## polar orthorhombic (Pca21) Hf0.5Zr0.5O2 with Ti on 9.38% of the cation sites, stress-free, one quasi-random Zr15Hf14Ti3O64 cell, uniform polarization reversal through the tetragonal structure
DFT-LDA results
remark: not checked against measurements
switching barrier: 53.0 meV per formula unit
energy of the reversed state relative to the start, with the dopants left in place: 3.3 meV per formula unit
spontaneous polarization (half the charge switched along c): 56.9 μC/cm²

## clean Mo(110), etch step CF4(g) → CF3 (on 3 Mo) + F (on 3 Mo) (CF4 breaking its C-F bond), in-plane supercell area: 1.12 nm2
transition-state theory on r2SCAN+rVV10 results
remark: not checked against measurements
log10 of the rate of crossing the barrier in s⁻¹ (from the gas at 1 Torr, per free site, 25 °C): -13.0
log10 of the rate of crossing the barrier in s⁻¹ (from the gas at 1 Torr, per free site, 250 °C): -5.8
log10 of the rate of crossing the barrier in s⁻¹ (from the gas at 1 Torr, per free site, 600 °C): -1.8
log10 of the rate constant of crossing the barrier in s⁻¹ (from the adsorbed state, 25 °C): -6.1
log10 of the rate constant of crossing the barrier in s⁻¹ (from the adsorbed state, 250 °C): 2.1

## antipolar orthorhombic (Pbca) HfO2 with Zr on 25% of the cation sites, with the dopants filling adjacent cation planes in turn, normal to the polar phase's a axis, fully relaxed Hf$_{24}$Zr$_{8}$O$_{64}$ supercell
r2SCAN+rVV10 results
shortest edge of the pseudocubic cell: 5.001 Å
middle edge of the pseudocubic cell: 5.056 Å
longest edge of the pseudocubic cell: 5.230 Å

## a-InGaZnO$_{4}$ (low density, 5.24 g/cc), Zn atom (bonded to 4 O; to 3 O without the defect; 3.80 Å from the defect) at an O vacancy holding two H (charge 0; as two H on metals; the missing O was bonded to 1 In, 1 Ga and 1 Zn; nearest metals Ga at 1.7 Å, Zn at 1.8 Å, In at 2.7 Å, Zn at 2.8 Å and In at 3.5 Å)
LAK on r2SCAN geometries results
remark: such values missed their lab check; a learned potential made the glass
quadrupole coupling C_Q of ⁶⁷Zn: 24.6 MHz